Computed values

| Compound | Space group | System | Theory | Remark | Result |
|---|---|---|---|---|---|
| Sc2In2S(11-20) slab | R-3m, rhombohedral | 3.5 Å thick film | r²SCAN | - | E_vac − E_F 3.8 eV |
| ordered Cd0.5Zn0.5S0.75Se0.25 | P3m1, trigonal | - | r²SCAN | - | unit-cell edge length a 4.022 angstrom; unit cell dimension c 13.28 angstrom |
| CuC2NH2Br | P-1, triclinic | - | HSE06+D3 | - | computed direct band gap 2.473 eV |
| CaBiS2Br | C2/m, monoclinic | - | GGA-PBEsol | - | conduction-band effective mass 0.36 mₑ |
| D022 TaPd3 | I4/mmm | Y substituting for Pd (site 2 of 2), 1 in 27 | HISS | - | average DOS within approximately ±0.4 eV of the Fermi level 0.339 states/eV per atom |
| WNi3(0001) slab | P63/mmc, hexagonal | 8.4 Å thick film | MACE-MPA-0 (machine-learned potential) | - | E_surf 2.5 J m-2 |
| HfFeIrGa | F-43m, cubic | palladium substitutional on iridium, 1-in-8 replacement | r²SCAN | - | unit-cell edge length a 6.153 angstrom; average distance from the impurity site to the 8 nearest atoms 2.671 angstrom; atomic volume change ΔΩ/Ω_0 0.196 % |
| Sb2SnSe5 | P1, triclinic | neutral vacancy on the antimony sublattice (site 1 of 2), 32-atom supercell, elemental reference states | vdW-DF2 | doubtful: it includes the strain energy of another functional's geometry | E_f 1.0 eV |
| FeCo2Pt5Ni2 | P4/mmm | - | SevenNet-l3i5 (machine-learned potential) | - | formation enthalpy 0.0 eV per atom |
| CoPtCu2 | P4mm, tetragonal | - | MACE-MPA-0 (machine-learned potential) | - | modulus of rigidity (Hill average) 72.28 GPa; Hill Young's modulus E_H 189.1 GPa; stiffness matrix element C11 282.4 GPa; stiffness matrix element C12 78.49 GPa; stiffness matrix element C13 138.8 GPa; stiffness matrix element C33 203.1 GPa |
| YAgSe2(11-20) slab | P-3m1, trigonal | 12.1 Å thick film | optB86b-vdW | - | computed band gap 1.5 eV |
| FrNbOBr4 | C2 | neutral Br vacancy (site 1 of 2), 35-atom cell, from the pure elements | optPBE-vdW | doubtful: it includes the strain energy of another functional's geometry | E_f 2.4 eV |